When Sc11Ir4Ga9 (Cmmm, No. 65) is calculated with r²SCAN, the N_3d(E_F) of Sc in states/(eV·Sc atom) is 0.60, the N_5d(E_F) of Ir in states/(eV·Ir atom) is 0.24, the N_4s(E_F) of Ga in states/(eV·Ga atom) is 0.020 and the N_4p(E_F) of Ga in states/(eV·Ga atom) is 0.27.
When AgZn15 (P-6m2) is calculated with r²SCAN, the N_4d(E_F) of Ag in states/(eV·Ag atom) is 0.022 and the N_3d(E_F) of Zn in states/(eV·Zn atom) is 0.004.
We ran r²SCAN on Ti4ZnInN2 (P-6m2, No. 187) and found that its N_3d(E_F) of Ti in states/(eV·Ti atom) is 0.88, its N_3d(E_F) of Zn in states/(eV·Zn atom) is 0.017, its N_5s(E_F) of In in states/(eV·In atom) is 0.015, its N_5p(E_F) of In in states/(eV·In atom) is 0.061 and its N_2p(E_F) of N in states/(eV·N atom) is 0.026.
We ran r²SCAN on VCrCo (P4/nmm, No. 129) and found that its N_3d(E_F) of V in states/(eV·V atom) is 0.72, its N_3d(E_F) of Cr in states/(eV·Cr atom) is 0.33 and its N_3d(E_F) of Co in states/(eV·Co atom) is 0.93.